DFT results

## Pd$_{6}$Ge$_{2}$S (P31m), neutral Ge vacancy ($\mathrm{V_{Ge}}$), simulation box of 27 atoms
HSE06 results
density of states within about 0.4 eV of the Fermi level: 0.258 states/eV per atom

## intermetallic Mg$_{2}$YPd$_{5}$ (I4/mmm)
optB88-vdW results
density of states within about 0.4 eV of the Fermi level: 0.335 states/eV per atom

## In8N5As3 (P3m1), neutral In vacancy (site 4 of 8), 48-atom cell
v2-sregTM results
density of states within about 0.4 eV of the Fermi level: 0.135 states/eV per atom

## La3Ga (P63/mmc), Al substituting for Ga, 1 in 6
HISS results
density of states within about 0.4 eV of the Fermi level: 0.795 states/eV per atom

## Hf$_{3}$ZrC$_{3}$N (Cm)
r2SCAN results
density of states within about 0.4 eV of the Fermi level: 0.153 states/eV per atom

## iron nitride (FeN$_{4}$) (P$\bar{1}$)
PBEsol results
density of states within about 0.4 eV of the Fermi level: 0.336 states/eV per atom
spin polarisation near the Fermi level: -16.70 %
largest spin moment on one atom: 0.122 μB

## intermetallic YCo$_{4}$Al (P$\bar{6}$m2), Ni at the Co position ($\mathrm{Ni_{Co}}$) (6-fold site), 1 in every 24 substituted
r2SCAN results
density of states within about 0.4 eV of the Fermi level: 0.783 states/eV per atom
spin polarisation near the Fermi level: -50.23 %
net spin moment of the cell: 32.02 μB
largest spin moment on one atom: 1.804 μB

## intermetallic Ni$_{3}$Zn$_{3}$Ga (R$\bar{3}$m)
r²SCAN+SOC results
density of states within about 0.4 eV of the Fermi level: 0.429 states/eV per atom

## Ge$_{10}$SiC (Cm)
r²SCAN+rVV10 results
density of states within about 0.4 eV of the Fermi level: 0.080 states/eV per atom

## titanium aluminum nitride (Ti$_{5}$Al$_{2}$N$_{3}$) (R$\bar{3}$m), neutral antisite Al on the N sublattice ($\mathrm{Al_{N}}$) (site 1 of 2), simulation box of 40 atoms
LDA results
density of states within about 0.4 eV of the Fermi level: 0.464 states/eV per atom

## Hf4NbC2N3 (Cm), Cl substituting for C (site 1 of 2), 1 in 6
r2SCAN results
density of states within about 0.4 eV of the Fermi level: 0.311 states/eV per atom

## intermetallic CaTiNbIr$_{2}$ (I$\bar{4}$m2), Ba at the Ca position ($\mathrm{Ba_{Ca}}$), 1 in every 5 substituted
HSE06 results
density of states within about 0.4 eV of the Fermi level: 0.514 states/eV per atom

## uranium bismuth telluride (UBiTe) (P4/nmm), neutral antisite Bi on the U sublattice ($\mathrm{Bi_{U}}$), simulation box of 24 atoms
PBEsol+D3(BJ)-ATM results
density of states within about 0.4 eV of the Fermi level: 2.047 states/eV per atom
spin polarisation near the Fermi level: 84.71 %
net spin moment of the cell: 18.11 μB
largest spin moment on one atom: 2.413 μB

## A15 V$_{3}$Sn
r²SCAN+rVV10 results
density of states within about 0.4 eV of the Fermi level: 1.251 states/eV per atom

## intermetallic MgY$_{2}$Cu$_{2}$ (P4/mbm), neutral Mg vacancy ($\mathrm{V_{Mg}}$), simulation box of 30 atoms
HISS results
density of states within about 0.4 eV of the Fermi level: 0.696 states/eV per atom

## Ti2GaN (P63/mmc), Cd substituting for Ga, 1 in 8
r²SCAN+SOC results
density of states within about 0.4 eV of the Fermi level: 0.423 states/eV per atom